polar orthorhombic (Pca21) ZrO2 with Ga on 3.12% of the cation sites and Ta on 3.12% of the cation sites, stress-free, one SQS (Zr30GaTaO64), homogeneous switching, polar layers become spacers and spacers become polar | r2SCAN (remark: the same calculation in r2SCAN+rVV10 missed its lab check; another path to the same state is lower; real films switch at far lower fields) | homogeneous-switching coercive field from the path's steepest slope, forward 10.0 MV/cm | backward intrinsic coercive field (maximum-slope estimate from the switching path) 10.0 MV/cm
Hf0.5Zr0.5O2:Ce (Pca2₁, Ce on 3.12% of cation sites), stress-free, single Zr16Hf15CeO64 special quasirandom structure, collective polarization reversal through the Pbcm intermediate with oxygen crossing the cation planes | PBEsol (remark: the same calculation in r2SCAN+rVV10 missed its lab check; real films switch at far lower fields) | homogeneous-switching coercive field from the path's steepest slope, forward 15.7 MV/cm | backward intrinsic coercive field (maximum-slope estimate from the switching path) 15.7 MV/cm
wurtzite AlN with In on 8.33% of the cation sites, with the dopants confined to every second basal plane, stress-free, Al44In4N48 cell, uniform polarization reversal through the layered hexagonal structure | PBEsol (remark: the same calculation in r2SCAN+rVV10 missed its lab check; real films switch at far lower fields) | homogeneous-switching coercive field from the path's steepest slope, forward 31.3 MV/cm | backward intrinsic coercive field (maximum-slope estimate from the switching path) 31.3 MV/cm
wz-GaN with a cation-site La concentration of 8.33%, (0001) layer under equibiaxial strain of -1%, one Ga44La4N48 special quasi-random cell, domain-wall-free polarity inversion through the h-BN-like layered structure | LDA (remark: the same calculation in r2SCAN+rVV10 missed its lab check; real films switch at far lower fields) | homogeneous-switching coercive field from the path's steepest slope, forward 47.0 MV/cm | backward intrinsic coercive field (maximum-slope estimate from the switching path) 45.2 MV/cm